Calculated properties

With rev-vdW-DF2, we obtain for SbSeBr (space group P63mc) a ΔE_f of -0.54 eV atom⁻¹.
Calculations on Ca₃PdAl₃Ge₂ (space group P6̄2m) with HSE06 yield a calculated band gap of 0.00 eV.
With HISS, we obtain for Ca₄NBiTe (space group Cmcm) a calculated E_g^dir of 2.046 eV.
Calculations on ordered Cs₀.₅Rb₀.₅H (space group R3m) with PBEsol+D4 yield a calculated band gap of 2.41 eV.
With HSE06, we obtain for SrAgZn₂Al (space group Imm2) a calculated band gap of 0.00 eV.
With r2SCAN+rVV10, we obtain for MgMnNi₄Au₂N₂ (space group I4/mmm) (remark: not the ground state) a D(E) averaged from about 0.4 eV below to about 0.4 eV above E_F of 0.491 states/eV per atom, a degree of spin polarisation around E_F of -4.01 %, a highest spin moment of any atom of 3.204 μ_B and a formation energy referenced to the P4/mmm phases of MgNi₂AuN and MnNi₂AuN of -28.20 meV/atom.
Calculations on Li₃SbSe₃S (space group Cm) with HSE06 yield a ΔE_f of -0.89 eV atom⁻¹.
Calculations on CsRbCa₂As₂ (space group P4mm) with PET-MAD-S 1.6 (machine-learned potential) yield a cell volume per atom of 36.1 Å³/atom.
With PBEsol, we obtain for CuHg₃Al₈ (space group Pm3̄m) a cell volume per atom of 18.8 Å³/atom.
With PBEsol, we obtain for SnCdSe2 (space group P-4m2) a ΔE_f of -0.32 eV atom⁻¹.
Calculations on VNi₂Si₃ (space group P4̄m2) with SevenNet-l3i5 (machine-learned potential) yield an elastic stiffness coefficient c44 of 51.86 GPa, a Voigt-Reuss-Hill Poisson ratio ν_VRH of 0.392, a longitudinal sound speed in the polycrystalline material of 6.681 km s⁻¹, a transverse sound velocity v_t of the polycrystalline aggregate of 2.811 km s⁻¹ and a Debye temperature (elastic) of 399.6 K.
Calculations on KNaTeBr₆ (space group P312) (+0.5% uniaxial deformation along [112̄0]) with r2SCAN yield a cell volume per atom of 36.6 Å³/atom.